Q: What does r2SCAN meta-GGA give for an O atom (bonded to 1 In and 2 Ga; 2.89 Å from the defect) at an O vacancy (charge 0; the missing O was bonded to 2 Ga and 1 Zn; nearest metals Zn at 1.3 Å, Ga at 1.6 Å, Ga at 1.7 Å, Ga at 3.5 Å and In at 3.8 Å) in low-density a-InGaZnO4 model with ρ = 4.75 g·cm⁻³ (remark: such values missed their lab check; a learned potential made the glass)?
A: The ¹⁷O quadrupole coupling constant (C_Q) is 5.67 MHz and the EFG asymmetry parameter η is 0.23.